Computed values

formula	symmetry	case	functional	remark	result	measured
InSnAs	Imm2	-	r2SCAN+rVV10	-	atomic volume 30 Å^3/atom	-
NaGaTe2	I4/mcm	-	r2SCAN+rVV10	-	atomic volume 28 Å^3/atom	-
Hf2CoIn	C2/m	-	PBEsol+DMFT at 600 K with a fixed double counting, paramagnetic	-	DMFT spectral gap in the paramagnetic state 0.0 eV; ratio of the DMFT effective mass to the band mass 1.09; γ per formula unit (DMFT) 8.9 mJ/(mol K²); largest equal-time local moment along one axis in DMFT 1.43 μB; largest screened local moment along one axis from paramagnetic DMFT 0.11 μB	-
actinium oxyfluoride	F-43m	-	r2SCAN+rVV10	-	bulk elastic modulus 118 GPa	-
Sr2HfS4	Pbam	-	r2SCAN+rVV10	-	net spin moment 0.0 μB per atom	-
Ba3Ni7C2	R-3m	-	r²SCAN	-	atomic volume 15 Å^3/atom	-
Mg8Mn3O11	R-3m	-	r2SCAN+U	-	atomic volume 10 Å^3/atom	-
K2LiGaF6	Fm-3m	-	r²SCAN	-	atomic volume 12 Å^3/atom	-
ThB2C	R-3m	-	r²SCAN	-	mass density 8.89 g/cc; energy relative to the most stable decomposition products -7 meV per atom; E_coh per atom 7.06 eV per atom; electronic density of states at the Fermi level N(E_F) 0.17 per eV per atom	-
Fe2Ga	Pnma	-	r²SCAN	-	formation enthalpy -0.1 eV per atom	-
NaCl-type lithium hydride	-	-	HSE	-	calculated direct band gap 3.97 eV	-
silicon dicarbodiimide	Pn-3m	-	derived from AFQMC on cohesion (with the RPA's size correction)	-	correlation part of the cohesive energy 2.20 eV per atom	-
SrICl	Pnma	-	r2SCAN+rVV10	-	net spin moment 0.0 μB per atom	-
alpha-GeTe	R3m	-	HSE	-	calculated energy band gap 0.7 eV	optical gap = 0.8 eV (crystalline, approximate absorption edge, probably Burstein-shifted above the true gap)
CaNi2SiP	P4/nmm	-	the RPA on formation and cohesion (on r2SCAN's orbitals)	-	RPA cohesive energy 4.29 eV per atom; formation energy E_f at the RPA level -0.71 eV per atom	-
Cs2Mg2Te3	C2/m	-	AFQMC on cohesion (against r2SCAN+rVV10)	-	AFQMC correction to E_coh -0.13 eV per atom	-
iron mononitride	F-43m	-	PBEsol+DMFT at 600 K, paramagnetic	-	instantaneous local moment (DFT+DMFT) 4.231 μB; local magnetic moment at long times in dynamical mean-field theory 4.15 μB; DMFT spectral gap in the paramagnetic state 0.7 eV	-
A-site-ordered perovskite LaCu3Cr4O12	-	-	r2SCAN+U	-	bulk elastic modulus 222 GPa	-
Ba2V2O7	P-1	-	r²SCAN	-	atomic volume 16 Å^3/atom	-
Ba4Zr3O10	I4/mmm	-	r²SCAN	-	mass density 6.10 g/cc; energy relative to the most stable decomposition products 0 meV per atom; E_coh per atom 6.66 eV per atom	-
V2MnGa	Immm	ISPIN = 1	r²SCAN	-	atomic volume 13 Å^3/atom	-
W3Mn20C6	R-3m	(0001) surface plane	r²SCAN	-	surface energy γ 1.7 J/m2	-
Ba3In2O6	I4/mmm	-	r²SCAN	-	shear modulus μ 42 GPa; Young's modulus 110 GPa	-
CuNi3O6	P-1	-	r²SCAN	the magnetic order is undecided	maximum local moment m_max 0.79 μB; spontaneous magnetization 0.11 T; magnitude of the spin polarization at the Fermi level 100 %	-
(CH6N3)(C3H2O5N5)·H2O	P-1	-	r2SCAN+rVV10	-	formation enthalpy -0.4 eV per atom	-
CsPt2S3	R-3m	(0001) surface	r²SCAN	-	ionization potential 3.1 eV	-
Nb4Fe4Si7	I4/mmm	-	r²SCAN	-	bulk elastic modulus 192 GPa	-
LiSrP	P63/mmc	-	r²SCAN	-	mass density 3.13 g/cc; energy relative to the most stable decomposition products -69 meV per atom; E_coh per atom 3.41 eV per atom	-
CaMg	Pm-3m	-	the RPA on formation and cohesion (on r2SCAN's orbitals)	-	RPA cohesive energy 1.53 eV per atom; formation energy E_f at the RPA level -0.066 eV per atom	-
Zn4MnSe5	Cm	(010) surface plane	r²SCAN	-	surface energy γ 0.4 J/m2	-
CuHg2BS4	I-4	-	r²SCAN	-	atomic volume 19 Å^3/atom	-
LiAlSi3O8	P-1	-	HSE	-	calculated energy band gap 7.2 eV	-